DFT results

When rock salt carborundum (Fm-3m, no. 225) is calculated with PET-OMat-S (machine-learned potential), the energy relative to the P63mc (form 1) structure is 755.0 meV/atom.
We ran PET-OMAD-S (machine-learned potential) on zinc blende ZnS (F-43m, no. 216) and found that its energy relative to the P63mc (form 1) structure is -0.28 meV/atom.